Computed values

Within RPBE, Sn at the coincidence interface of Ru(0001) with Ti-terminated TiN(111) (one solute atom per 1.01 nm², matched at 16:13 surface cells, rotated by 13.9°, TiN strained by 0.3% and 0.3%) (remark: the same calculation in r2SCAN missed its lab check; an idealized interface, with no sites tried inside the TiN; the conductor would break within itself first) is found to have a Rice-Wang change in cleavage work per impurity atom (negative when embrittling), impurity left on the TiN side of the cleaved interface of -1.06 eV.